First-principles data

GLLB-SC predicts that ordered Mg0.75Cd0.25O [Cm, No. 8] has a calculated band gap of 3.45 eV.
PBEsol predicts that MgCd3Te4 [Cm] (-1.2% biaxial strain in the (010) plane) has a calculated band gap of 1.07 eV.
LDA predicts that ZrN [Fm-3m] (on the lattice of TiN) has a calculated band gap of 0.00 eV. When unstrained ZrN (NaCl type, Fm-3m) is measured, the band gap is 0 eV (a metal, no gap).
HSE06@PBE predicts that ordered Sn0.5Ge2.5N4 [R-3m, No. 166] (uniaxial strain ε = -1% along [1-100]) has a calculated band gap of 2.18 eV.
HSE06 predicts that NaBiO2 [P4mm, No. 99] has a calculated band gap of 2.04 eV.
HSE06@PBE predicts that InGaO3 [R32, No. 155] has a calculated band gap of 3.22 eV. Experiment gives InGaO3 (β-Ga2O3 type, C2/m) a band gap of 3.3 eV (approximate).
LDA gives Zn2SnSiO6 [R3, No. 146] (+3% biaxial (11-20) strain at constant perpendicular cell length) a calculated band gap of 1.60 eV.
r2SCAN gives ordered AlP0.25Sb0.75 [Pmm2, No. 25] (+2% biaxial strain parallel to (001)) a calculated band gap of 0.94 eV.